{"compound": "amorphous 65SiO₂–35MgO (mol%)", "method": "r2SCAN", "remark": "a learned potential made the glass", "ε(0)": 5.983}